Simulation summary

[DFT-PBEsol] ordered In0.6Al0.4P (Imm2): directionally averaged hole effective mass (harmonic mean) = 0.235 m₀, shear modulus (VRH average) = 37.05 GPa, polycrystalline Young's modulus (Hill) = 95.36 GPa, polycrystalline Poisson's ratio ν (Hill average) = 0.287, Vickers hardness (empirical model) = 5.595 GPa